DFT results

Compound & Space group & Functional & Remark & Result \\
\hline
barium cadmium antimonide Ba3Cd2Sb4 & C2/m & HSE06 with spin–orbit coupling & - & intrinsic Seebeck coefficient at 300 K -22 uV/K; intrinsic Seebeck coefficient at 600 K -15 uV/K; intrinsic Seebeck coefficient at 900 K -15 uV/K \\
Sr2MgBiP & Cmc21 & HSE06 with spin–orbit coupling & - & intrinsic Seebeck coefficient at 600 K -16 uV/K; intrinsic Seebeck coefficient at 900 K -54 uV/K \\
lanthanum copper zinc phosphide LaCuZnP2 & P3m1 & HSE06 with spin–orbit coupling & - & intrinsic Seebeck coefficient along the a axis at 300 K 93 uV/K; intrinsic Seebeck coefficient along the a axis at 600 K 22 uV/K; intrinsic Seebeck coefficient along the a axis at 900 K 9 uV/K; undoped c-axis Seebeck coefficient at 300 K -406 uV/K; undoped c-axis Seebeck coefficient at 600 K -198 uV/K; undoped c-axis Seebeck coefficient at 900 K -107 uV/K \\
alpha-RhBi2 & - & HSE06 with spin–orbit coupling & - & intrinsic Seebeck coefficient at 300 K 34 uV/K; intrinsic Seebeck coefficient at 600 K 14 uV/K; intrinsic Seebeck coefficient at 900 K -2 uV/K \\
BiSb7Te12 & C2/m & r2SCAN with spin–orbit coupling & The undoped crystal's own electrons and holes change the coefficient by 10 μV/K or more up to 10¹⁸ per cm³ at 300 K, up to 10¹⁹ at 600 K and up to 10²⁰ at 900 K, and the second set's often at heavier doping and lower temperature too. Those values hang on the gap, and on giving electrons and holes the same relaxation time. r2SCAN usually makes a gap too narrow. In the DFT code and without spin-orbit coupling, HSE06 gives these bands a gap of 0.48 eV & S (undoped, third-best conducting axis, 300 K) 287 uV/K; S (undoped, third-best conducting axis, 600 K) 244 uV/K; S (undoped, third-best conducting axis, 900 K) 190 uV/K \\
silver phosphide AgP15 & P-1 & r2SCAN with spin–orbit coupling & The undoped crystal's own electrons and holes change the coefficient by 10 μV/K or more up to 10¹⁸ per cm³ at 900 K, and the second set's often at heavier doping and lower temperature too. Those values hang on the gap, and on giving electrons and holes the same relaxation time. r2SCAN usually makes a gap too narrow. HSE06 gives these bands a gap of 1.64 eV & intrinsic S(600 K) along the σ_max axis 432 uV/K; intrinsic S(900 K) along the σ_max axis 275 uV/K; thermoelectric power of the undoped crystal along its second-best conducting axis at 600 K 245 uV/K; thermoelectric power of the undoped crystal along its second-best conducting axis at 900 K 176 uV/K; S (undoped, third-best conducting axis, 600 K) -973 uV/K; S (undoped, third-best conducting axis, 900 K) -622 uV/K \\
2H-CuGaO2 & - & r2SCAN with spin–orbit coupling & The undoped crystal's own electrons and holes change the coefficient by 10 μV/K or more up to 10¹⁸ per cm³ at 900 K, and the second set's often at heavier doping and lower temperature too. Those values hang on the gap, and on giving electrons and holes the same relaxation time. r2SCAN usually makes a gap too narrow. HSE06 gives these bands a gap of 2.44 eV & intrinsic Seebeck coefficient at 900 K -418 uV/K \\
Cu2CdSnTe3S & Cm & r2SCAN with spin–orbit coupling & The undoped crystal's own electrons and holes change the coefficient by 10 μV/K or more up to 10¹⁸ per cm³ at 300 K, up to 10¹⁹ at 600 K and up to 10²⁰ at 900 K, and the second set's often at heavier doping and lower temperature too. Those values, of which some even have their sign reversed, hang on the gap, and on giving electrons and holes the same relaxation time. r2SCAN usually makes a gap too narrow. HSE06 gives these bands a gap of 0.62 eV & S (undoped, third-best conducting axis, 300 K) -212 uV/K; S (undoped, third-best conducting axis, 600 K) -143 uV/K; S (undoped, third-best conducting axis, 900 K) -109 uV/K \\